[r2SCAN meta-GGA] Mg3Ni [P4_2/mnm, #136]: magnetic moment = 0.00 μB per atom
[AFQMC on cohesion (against r²SCAN)] Ca2BeN2 [I4/mmm]: correction by AFQMC to the cohesive energy = -0.21 eV per atom
[r2SCAN meta-GGA] Zr2CoGe2 [C2/m, #12]: shear modulus = 89 GPa, Young's modulus = 222 GPa
[r2SCAN meta-GGA] wurtzite ZnTe [P63mc]: bulk modulus = 49 GPa; vs lab value: ZnTe (F-43m): bulk modulus 50.9 GPa
[r2SCAN meta-GGA] Ca2RuH4 [Cmcm, #63]: mass that the first step gives off as H2 = 2.18 %
[r²SCAN+rVV10] Hg2CdS3 [Cmc21]: bulk modulus = 62 GPa
[r2SCAN meta-GGA] Mg6SeS5 [C2/m, #12]: volume = 18.1 Å³ per atom
[r²SCAN+DMFT at 600 K] Ti6CN3 [P2_1/m, #11]: magnetic ions' share of the states at the poorer edge of the gap by DMFT, taken as 0 if there is no gap or a wide band sets it = 0.00 %
[r²SCAN+DMFT at 600 K with a fixed double counting] Ta3Fe7NiPt [P3m1, #156]: magnetic ions' share of the states at the poorer edge of the gap by DMFT, taken as 0 if there is no gap or a wide band sets it = 0.00 %
[PBEsol+DMFT at 600 K with U = 6.6 eV, paramagnetic] tetragonal spinel manganese orthotitanate, u: 6.6, double counting: following, bands: pbesol, kelvin: 600: paramagnet's largest lasting local moment along one axis by DMFT = 4.83 μB, largest instantaneous local moment along one axis by DMFT = 4.85 μB
[r2SCAN meta-GGA] SmHO [P4/nmm, #129]: density = 6.78 g/cm³, energy above competing phases = 8 meV/atom
[HSE06 hybrid DFT] lithium hexafluorostannate [P-31m, #162]: theoretical band gap = 7.88 eV